Compound, Symmetry, System, Method, Remark, Result
clean C54-TiSi2(001), -, "reaction pyridine → C5H4N* + H* (by C-H scission), supercell area of 1.57 nm²", rev-vdW-DF2//r²SCAN+rVV10, r2SCAN+rVV10 missed its lab check on barriers; other bonds change too; the slab has a lower form, "E_TS − E_IS, with the adsorbed state as initial state (IS) 0.54 eV; E_TS − E(separated reactants) -0.92 eV"
bare (0001) face of ruthenium, -, "bis(ethylcyclopentadienyl)ruthenium adsorbed on a full inhibitor layer of trichloro(propyl)silane (bound by Si(nPr)Cl3 → SiC3H7Cl* + 2 Cl*; 1.3 per nm²), less one molecule per cell,, 1.57 nm² slab cell, gas phase at 10 Pa", transition-state theory on rev-vdW-DF2//r²SCAN+rVV10, not checked against measurements; with estimated vibrations, "log10 of the equilibrium site occupancy (fraction of sites) by the intact molecule at 250 °C, neglecting reactions 0.0"
orthorhombic Hf0.5Zr0.5O2(100) on amorphous Al2O3, -, O atom (bonded to 3 Al at 1.76 to 1.88 Å; 4.9 Å into the amorphous Al2O3 from the interface) in a stack, HSE06 ΔSCF, atoms' shifts narrowly missed their lab check; one small model of the interface; the alloy is an ordered stand-in; includes this model's interface dipole, ΔE_B(O 1s) relative to the average in the orthorhombic Hf0.5Zr0.5O2 interior 0.31 eV
H/Ge(100)-(2×1) at one H per dimer atom, -, "reaction Ge-H* + Ge2H6 → Ge-GeH2(GeH3)* + H2, supercell area of 1.28 nm²", optB88-vdW//r²SCAN+rVV10, not checked against measurements, "ΔE, separated reactants → adsorbed products -0.80 eV; reaction energy from the separated reactants to the separated products -0.76 eV; desorption energy E_des of the gas-phase product 0.04 eV"
Rh, Fm-3m, "randomly placed interstitial B atoms, 2.9 per 100 lattice sites", PBEsol, -, crystal density 12.5 g/cm3; relative volume difference from the pristine crystal with the same number of sites (uncertain by 0.5 percentage points or more) 1.9 %
single Pt atom on free-standing monolayer 1H-MoTe2 with one Te of the top layer substituted by O, -, "deposited from above, final relaxed position, 63 atoms in the periodic sheet", HSE06+rVV10 on r²SCAN+rVV10 geometries, -, "HOMO level, with the atom-side vacuum level as zero -5.22 eV; E_LUMO − E_vac (atom side) -4.05 eV"
SiO2 (amorphous), -, "reaction Si-O + H2 → Si-H + H-O of one molecule with one Si-O bond, arithmetic mean across 3 typical bonds", r²SCAN on r²SCAN+rVV10 geometries, the same calculation in r2SCAN+rVV10 missed its lab check on reaction energies; a learned potential made the glass, overall reaction energy from the free gas molecule and guest-free glass to the product (negative if downhill) 1.61 eV
otherwise H-terminated Si(001)-(2×1), -, "reaction SiH3CH3(g) → SiH2CH3* + H* (dissociative adsorption) at the two atoms of one dimer (bare Si and bare Si), surface supercell of 2.36 nm²", HSE06-D3(BJ)//r²SCAN+rVV10 with a CCSD(T) cluster correction, not checked against measurements, "E_ads before reaction (negative = bound) -0.42 eV; energy of reaction, from isolated reactants to product -2.41 eV"
isolated neutral Ca–Zr atom pair, -, best candidate found for the electronic ground state, scalar-relativistic r²SCAN, -, energy gap between the two lowest electronic configurations found at 0.25 Å 0.03 eV; energy gap between the two lowest electronic configurations found at 0.3 Å 0.05 eV; energy gap between the two lowest electronic configurations found at 0.35 Å 0.28 eV; energy gap between the two lowest electronic configurations found at 0.4 Å 0.41 eV; energy gap between the two lowest electronic configurations found at 0.45 Å 0.45 eV; energy gap between the two lowest electronic configurations found at 0.5 Å 0.91 eV
an isolated pair of neutral Hg atoms, -, "lowest electronic state found, relative to the separate atoms", scalar-relativistic MP2, not checked against measurements, pair potential V(r) at r = 0.45 Å 8312.9 eV; pair potential V(r) at r = 0.9 Å 628.5 eV; pair potential V(r) at r = 1 Å 398.8 eV; pair potential V(r) at r = 1.1 Å 259.0 eV; pair potential V(r) at r = 1.2 Å 169.6 eV; pair potential V(r) at r = 1.3 Å 112.5 eV
Si–H bond cleavage in the silicon cluster model SiH(SiH3)2-H by OH⁻ in aqueous solution, -, "1 further explicit water, etchant at 1 mol/L, associative path", B3LYP-D4/C-PCM, "this method missed its lab check; with so few waters the separated reactants lie too high, so the etchant seems too reactive", Gibbs energy change at 25 °C on going from the structure at the foot of the ωB97M-V barrier to the one at its top 61.5 kJ/mol
"Zn-site-doped InGaZnO4 (R3m, Hf/(Hf + Zn) = 6.25 at.%, N_Hf = 7.7×10²⁰ cm⁻³)", -, "crystalline, Ga and Zn in distinct layers, ordered neutral dopants, lattice constants fixed at pristine r2SCAN values, SOC neglected", TASK on r²SCAN geometries, not checked against measurements, theoretical band gap of the pristine host 2.672 eV
gas-phase dissociative ionization e⁻ + SnMe2Br → SnMeBr⁺ + CH3 + 2 e⁻, -, -, r²SCAN-D4//ωB97X-D3(BJ), not checked against measurements, thermochemical onset at 0 K 9.59 eV
amorphous SiOCN with 11 at.% H (Si40O40N18C10H14 model), -, "reaction Si-C + H2 → Si-H + H-C of one molecule with one Si-C bond, at one 1.98 Å bond picked for a low transition state, with the attacked Si bonded to 2 O, 1 N and 1 C, and the leaving C to 2 H and 2 Si at angles of 97°, 109° and 140° to the bond", r²SCAN+rVV10, this method missed its lab check on reaction energies; the glass is a bond-switching model, overall reaction energy from the free gas molecule and guest-free glass to the product (negative if downhill) -2.03 eV
polar orthorhombic (Pca21) ZrO2 with Ba on 3.12% of the cation sites and compensating vacancies on 1.56% of the O sites, -, "polar-phase (111) in-plane lattice, ε_∥ = -2%, this phase in its lowest-energy epitaxial orientation, single quasirandom Zr31BaO63 supercell", PBEsol, not checked against measurements, "energy difference from the polar Pca2_1 film, E − E_film(Pca2_1) 0.0 meV per formula unit"
the gas-phase reaction Mo(Me-amd)3 → Mo(Me-amd)2 + Me-amd, -, "Me-amd: N,N'-dimethylacetamidinato", r²SCAN-D4//PBE0-D3(BJ), not checked against measurements, bond dissociation enthalpy at 298 K 331.3 kJ/mol